Calculated properties

crystal  case  theory  remark  thermodynamic energy threshold E_thr at 0 K [eV]
AsCl⁻ + Br dissociation channel of electron attachment to an isolated AsClBr molecule  -  CCSD(T)//ωB97X-D3(BJ)  not checked against measurements  1.22
the gas-phase dissociative ionization e⁻ + GeCl2(NCMe) → GeCl2⁺ + MeCN + 2 e⁻  NCMe: acetonitrile  ωB97M-V//ωB97X-D3(BJ)  not checked against measurements  10.61